DFT results

Task: estimate the HSE result for interstitial Fe in 3C-SiC [F-43m].
Answer: nearest-neighbor Fe-Si distance (charge state +2) 2.09 Å and nearest-neighbor Fe-C distance (charge state 0) 1.84 Å

Task: estimate the r²SCAN+rVV10//rev-vdW-DF2 result for the reaction MoCl4* → MoCl3* + Cl* on Mo(110) precovered with 23.2 B per nm² (1.12 nm² cell) (remark: the same calculation in rev-vdW-DF2 missed its lab check on clean surfaces' barriers; an adsorbed state may be short-lived; the barrier may be too low, as DFT didn't follow the whole path).
Answer: barrier height from the adsorbed reactant to the transition state 0.98 eV

Task: estimate the B2GP-PLYP-D3(BJ)//ωB97X-D3(BJ) result for the gas-phase dissociation SnCl3(dmae) → SnCl2(dmae) + Cl (dmae: 2-dimethylaminoethoxo) (remark: not checked against measurements).
Answer: bond dissociation energy D_0 3.55 eV

Task: estimate the LC-ωPBE-D3(BJ)/SMD//B3LYP-D4 result for the reaction in which the F⁻ anion in water splits the Si–N bond of Si(OH)-NH at one vertex of a Si4(NH)6 cage mimicking silicon nitride (all other vertices bearing H) (3 extra explicit H2O, [etchant] = 1 M, associative pathway) (remark: this method missed its lab check; ωB97M-V's Si-N barriers are far below those from measured etch rates).
Answer: maximum Gibbs energy rise from the reactants or any minimum to a later transition state at 25 °C 52.7 kJ mol⁻¹ and log₁₀(k_TST/s⁻¹) per bond (25 °C, [etchant] = 1 M) 3.6

Q: What does r²SCAN on rescaled PBEsol geometries give for a free-standing 0.85 nm diameter [110] nanowire of CoAl [Pm-3m] (20 atoms per repeat, as Al10Co10, 300 K, current along the wire) (remark: not checked against measurements; very sensitive to the Fermi level)?
A: The ballistic Landauer conductance is 2.04 G₀, the Sharvin conductance per unit cross section G_Sh/A is 0.281 ×10¹⁵ S/m², the ballistic conductance per unit area relative to bulk is 0.741, the σ/σ_bulk in the constant relaxation time approximation with τ = τ_bulk is 0.505 and the G↑/(G↑ + G↓) in the ballistic limit (↑ = majority spin) is 66 %.

Q: What does ωB97M-V//ωB97X-D3(BJ) give for the gas-phase dissociative ionization e⁻ + GaCl2(OSiMe3) → GaCl2⁺ + OSiMe3 + 2 e⁻ (remark: not checked against measurements)?
A: The thermodynamic energy threshold E_thr at 0 K is 12.53 eV.

Q: What does rev-vdW-DF2 with HSE06 band edges give for a substitutional Mg impurity at the Si site in beta-Si3N4 [P6_3/m] (using elemental reference phases for the atomic chemical potentials) (remark: not checked against measurements)?
A: The formation energy ΔE_f with the Fermi level at the center of the bandgap is 1.63 eV and the favoured charge state with the Fermi energy at the middle of the band gap is -2 e.

Task: estimate the rev-vdW-DF2 result for CH3N(C)CH2CN(CH3)CH3 adsorbed on the Ni (111) facet.
Answer: net atoms-in-molecules (AIM) charge of the adsorbate -0.51 e, work function shift on adsorption at 1 adsorbate per 0.85 nm² -1.74 eV and maximum harmonic vibrational wavenumber of the adsorbate 3034 1/cm

Q: What does r²SCAN+rVV10 give for a Cl atom (bonded to S, and to Si of the surface; one of 2 alike) of intact adsorbed SOCl2 on unpassivated silicon (100) in the p(2×2) tilted-dimer structure (surface concentration Γ = 0.85 nm⁻²) (remark: at best metastable, as a reacted form is lower; a bond of the surface opens)?
A: The interatomic distance between bonded Cl and S atoms is 2.46 Å, the r(Cl_ads–Si_surf) is 2.18 Å and the Δz above the uppermost heavy atom of the adsorbate-free surface is 1.8 Å.

Task: estimate the r²SCAN result for a substitutional O impurity at the N site in Si2CN4 [Aea2] (site 8b, first coordination shell 1 × C, average site–C distance 1.21 Å).
Answer: Bader charge of the O atom in charge state +1 -1.39 e, Bader charge of the O atom in charge state 0 -1.41 e and Bader charge of the O atom in charge state -1 -1.43 e

Q: What does GGA-PBEsol give for interstitial F (F_i) diffusion in C54 TiSi2 (path: the lowest for long-range travel along one line) (remark: a rival form or path lies close; not checked against measurements)?
A: The activation volume for migration (positive when the barrier increases with pressure) is -0.3 Å^3, the biaxial strain sensitivity of the activation energy for migration, (001) plane, tension positive is 26 meV/% and the strain coefficient of the migration energy under uniaxial tension along [100] is 45 meV/%.

Task: estimate the PBE0-D3(BJ) result for gaseous YCl2(OSiMe3).
Answer: Y-Cl bond length (central atom to ligand) 2.462 Å, Y-O bond length (central atom to ligand) 1.986 Å, intrinsic atomic orbital (IAO) charge of the central Y atom 1.38 e and QTAIM atomic charge q(Y) at the central atom 2.20 e